Simulation summary

Crystal; Space group; Method; Remark; Formation enthalpy [eV/atom]
tetragonal Ba3Zr2Te7; No. 139; DFT-LDA; doubtful: it includes the strain energy of another functional's geometry; -1.28
tetragonal Zr2AgCuSi4; No. 115; PET-OMat-S (machine-learned potential); -; -0.42